Mn3Pt4Ni4 (Immm, no. 71) (ε_biax = -1.5% in the (001) plane) was studied in DFT (PBEsol) (remark: not the ground state), where its N(E) within ~0.4 eV of EF equals 1.343 states/eV per atom, its max. atomic spin moment ms equals 3.033 μB, its energy relative to the unstrained structure equals 4.819 meV per atom and its average in-plane stress (σxx + σyy)/2 (tensile > 0) equals -4.943 GPa. Hf4InC3 (P6_3/mmc, no. 194) was studied in OFR2 (remark: doubtful: it includes the strain energy of another functional's geometry), where its E_f equals -1.01 eV atom⁻¹.